We ran DFT (PBEsol) on B2PSb in R3m and found that its volume is 14.6 Å³ per atom.
We ran DFT (PBEsol) on ScInN2 in R3m (+0.75% uniaxial strain along [11-20]) and found that its volume is 14.8 Å³ per atom.
When hexagonal hafnium tantalum nitride (HfTaN₂) in P6̄m2, hexagonal is calculated with PET-OMAD-S (machine-learned potential), the volume is 10.9 Å³ per atom.
We ran PET-OMat-S (machine-learned potential) on delta-Ni2Al3 in P-3m1 and found that its volume is 13.8 Å³ per atom.